Calculated properties

Task: estimate the r2SCAN+rVV10 result for the reaction Ge-S + H2S → Ge-SH + H-S of one molecule with one Ge-S bond in amorphous GeS2 (at one 2.21 Å bond picked as typical, with the attacked Ge bonded to 4 S, and the leaving S to 2 Ge at an angle of 98° to the bond, with the molecule beside it, before it reacts) (remark: a learned potential made the glass).
Answer: r(Ge_attacked–S_leaving) 2.19 Å, distance between the attacked Ge and the S of the molecule 4.41 Å, S(molecule)–H(transferred) distance 1.34 Å and distance between the leaving-group sulfur and the transferring hydrogen 2.72 Å